Calculated properties

When RuIrGeSi (P4mm) (+0.5% biaxial strain in the (001) plane) is calculated with PBEsol, the volume per atom is 13.4 Å^3/atom.
When a nanosheet of HfPtS2Se2 (+0.8% biaxial strain in its plane) is calculated with LDA, the computed direct band gap is 0.943 eV.
We ran SevenNet-0 (machine-learned potential) on a nanosheet of CoCl2 (cobalt(II) chloride) (+0.75% uniaxial strain along a shortest lattice vector) and found that its strain energy per atom is 0.229 meV/atom and its uniaxial stress (tension positive) is 0.270 N/m.
We ran PBEsol on Mg6SSe4Te (P3m1) and found that its directionally averaged hole effective mass (harmonic mean) is 0.475 m0.
When K2CoVF8 (Cmme) is calculated with PBE+U, the computed lowest unoccupied minus highest occupied band energy on the Brillouin-zone sampling grid (can exceed the band gap, 0 if smaller than 0.1 eV) is 0.71 eV.
We ran MACE-MPA-0 (machine-learned potential) on NiCu7 (Cmmm) and found that its volume per atom is 11.9 Å^3/atom.
We ran PBEsol on ZrHfGe2Si2 (C2) (-2.25% uniaxial strain along [001]) and found that its volume per atom is 16.5 Å^3/atom.
When Fe3Co2Ni7 intermetallic (Pmmm) (-2% biaxial strain in the (001) plane) is calculated with PBE, the net magnetization is 1.30 μB/atom.
We ran rev-vdW-DF2 on TaWSe2Te2 (P3m1) (+1% biaxial strain in the (0001) plane) and found that its volume per atom is 24.1 Å^3/atom.
We ran revPBE on BaAl4 intermetallic (I4/mmm) and found that its near-Fermi-level density of states (DOS, window half-width ≈ 0.2 eV) is 0.264 states/eV per atom.
When tantalum tungsten molybdenum sulfide (TaWMo2S8) (P3m1) is calculated with GFN1-xTB (tight binding), the computed band gap is 0.00 eV.
When perovskite cesium cadmium fluoride (+1.2% uniaxial strain along [001]) is calculated with PBE+D3, the computed band gap is 3.30 eV.
We ran MS2 on zinc-blende GaSb (F-43m) and found that its volume per atom is 28.5 Å^3/atom.
When gamma-TiH (P42/mmc) (+1.5% biaxial strain in the (001) plane) is calculated with LDA (VWN), the near-Fermi-level density of states (DOS, window half-width ≈ 0.2 eV) is 0.631 states/eV per atom and the ⟨vF⟩ is 2.394 10⁵ m/s.
We ran PBE+D3 on rock-salt magnesium telluride (started as rocksalt) and found that its K0 is 50 GPa.
We ran rev-vdW-DF2 on WAs (P63mc) and found that its near-Fermi-level density of states (DOS, window half-width ≈ 0.2 eV) is 1.009 states/eV per atom and its ⟨vF⟩ is 3.315 10⁵ m/s.